Calculated properties

interstitial H near the h-BN/monolayer WSe2 interface (depth 0.5 Å in 1L-WSe2 (from interface 2), 1 N neighbours at q = +1, 1 B neighbours at q = -1) was studied in HSE06+D3(BJ) (remark: one site in one model; this method missed its lab check), where its isotropic W-183 hyperfine coupling of the atom with the most spin (charge state 0) equals 31.6 MHz.

Within HSE06, W on Ga's site near the interface of amorphous Al2O3 on amorphous InGaZnO4 (0.6 Å into the amorphous InGaZnO4 from interface 2, at a site bonded to 5 O) (remark: one site in one model; this method missed its lab check) is found to have an isotropic W-183 hyperfine coupling of the atom with the most spin (charge state +2) of 24.4 MHz.